Simulation summary

With GGA-PBEsol, we obtain for Sn4PbGeS2Te4 (Cm) a formation energy from the elements of -0.3 eV atom⁻¹.
Calculations on Ba3GaN3 (P63/m) with r²SCAN yield a formation energy from the elements of -0.7 eV atom⁻¹.
With PET-OMat-S (machine-learned potential), we obtain for Zn₂Ga₂Sn₂BiSb₅ (C2) a formation energy from the elements of 0.0 eV atom⁻¹.
Calculations on La₂ScAu (P4mm) with PET-OMat-S (machine-learned potential) yield a formation energy from the elements of -0.4 eV atom⁻¹.
Calculations on SrLaZr₂O₆ (I-42m) with MACE-MPA-0 (machine-learned potential) yield a formation energy from the elements of -3.4 eV atom⁻¹.
With PET-MAD-S 1.6 (machine-learned potential), we obtain for Hg5SSe3Te (R3m) a formation energy from the elements of -0.2 eV atom⁻¹.
With SevenNet-l3i5 (machine-learned potential), we obtain for Cs2KAl3Bi3H3 (R3) a formation energy from the elements of -0.3 eV atom⁻¹.
With optB86b-vdW, we obtain for CuGaGe (P4/nmm) a formation energy from the elements of 0.0 eV atom⁻¹.
Calculations on PbGe₄SSe₄ (R3m) with vdW-DF3-opt1 (remark: doubtful: it includes the strain energy of another functional's geometry) yield a formation energy from the elements of -0.3 eV atom⁻¹.
Calculations on BaMn₂BiAs (I4mm) with SevenNet-0 (machine-learned potential) (remark: not the ground state) yield a formation energy from the elements of -0.4 eV atom⁻¹.
With optB88-vdW, we obtain for SrCaPt2Ge2Si4 (Amm2) a formation energy from the elements of -0.6 eV atom⁻¹.
Calculations on Sr2GeS4 (P21/m) with rev-vdW-DF2 (remark: doubtful: it includes the strain energy of another functional's geometry) yield a formation energy from the elements of -1.6 eV atom⁻¹.
Calculations on CsBaSb (P4/nmm) with GGA-PBEsol yield a formation energy from the elements of -0.8 eV atom⁻¹.
Calculations on YLuHgO2 (I4mm) with r²SCAN yield a formation energy from the elements of -2.7 eV atom⁻¹.
With r2SCAN+SOC, we obtain for Na₂YBiSe₄ (P2/m) a formation energy from the elements of -1.4 eV atom⁻¹.
Calculations on ordered In₀.₅Al₀.₅S₀.₂₅Se₀.₇₅ (Cm) with r2SCAN+D3(BJ) yield a formation energy from the elements of -0.8 eV atom⁻¹.
Calculations on Sn₂PtS₂Se₄ (P3m1) with GAM (remark: doubtful: it includes the strain energy of another functional's geometry) yield a formation energy from the elements of -0.1 eV atom⁻¹.
With TM, we obtain for TiSn₂S₃Se₃ (P3m1) (remark: doubtful: it includes the strain energy of another functional's geometry) a formation energy from the elements of -0.7 eV atom⁻¹.
Calculations on ordered MoS₀.₅Se₀.₅Te (Pm) with HSE (remark: doubtful: it includes the strain energy of another functional's geometry) yield a formation energy from the elements of -0.5 eV atom⁻¹.
With HSE, we obtain for AlNbO4 (I41md) a formation energy from the elements of -2.9 eV atom⁻¹.
Calculations on Ti₈Hg (I4/mmm) with HSE yield a formation energy from the elements of 0.0 eV atom⁻¹.
With r²SCAN, we obtain for Ba₂SnO₄ (Fddd) a formation energy from the elements of -2.5 eV atom⁻¹.
With vdW-DF2, we obtain for BaSrCdBr₆ (Imm2) a formation energy from the elements of -2.1 eV atom⁻¹.
With HSE, we obtain for ordered Hf₀.₂₅Zr₀.₇₅P (Pm-3m) a formation energy from the elements of -1.5 eV atom⁻¹.
With PET-OMat-S+D3(BJ) (machine-learned potential), we obtain for Cs₂Na₂HgAs₂ (R-3m) a formation energy from the elements of -0.3 eV atom⁻¹.
With mBEEF, we obtain for ordered Ga₀.₅Al₀.₅Sb (P-4m2) a formation energy from the elements of -0.2 eV atom⁻¹.
With HSE, we obtain for InB₄As₂P₃ (R3m) a formation energy from the elements of -0.1 eV atom⁻¹.
With r²SCAN, we obtain for MgGeSe2 (P-3m1) a formation energy from the elements of -0.7 eV atom⁻¹.
With HSE, we obtain for Sc2SiSe (R-3m) (remark: doubtful: it includes the strain energy of another functional's geometry) a formation energy from the elements of -1.3 eV atom⁻¹.
With r2SCAN+SOC, we obtain for In₃Ga₂AlN₆ (P3m1) (remark: doubtful: it includes the strain energy of another functional's geometry) a formation energy from the elements of -0.4 eV atom⁻¹.
With r²SCAN, we obtain for SrPbCu₂P₂ (P-3m1) a formation energy from the elements of -0.5 eV atom⁻¹.
Calculations on HfPtSSe₃ (P3m1) with HSE06+D3(BJ) yield a formation energy from the elements of -1.1 eV atom⁻¹.